Calculated properties

Within PET-OMat-S (machine-learned potential), Ta3TiC2Pb2 [P3m1] (on the lattice of Ta3TiC2Ge2) is found to have a compression modulus of 292 GPa.